First-principles data

Q: What does r²SCAN-D4//ωB97X-D3(BJ) give for the reaction SnClBr(g) + e⁻ → SnBr⁺(g) + Cl(g) + 2e⁻ (remark: not checked against measurements)?
A: The thermodynamic energy threshold E_thr at 0 K is 11.09 eV.

Q: What does B2GP-PLYP-D3(BJ)//ωB97X-D3(BJ) give for the gas-phase dissociative ionization e⁻ + SiH3(CF3) → SiH3 + CF3⁺ + 2 e⁻ (remark: not checked against measurements)?
A: The thermodynamic energy threshold E_thr at 0 K is 12.62 eV.